{"compound": "reaction Ru(acac)3* + O* → Ru(CH3C(O)CHC(CH2)O)(acac)2* + OH* on Ru(0001) precovered with 5.0 O per nm²", "system": "1.59 nm² cell, acac: acetylacetonate", "method": "rev-vdW-DF2", "transition-state C–H bond length for the bond being broken [Å]": 1.42, "H–O distance in the transition state, forming bond [Å]": 1.16, "modulus of the imaginary harmonic frequency of the transition structure on a rigid slab [cm^-1]": 982, "net QTAIM charge on the adsorbate in the transition state [e]": -1.38, "ZPVE correction to the forward barrier height [eV]": -0.11}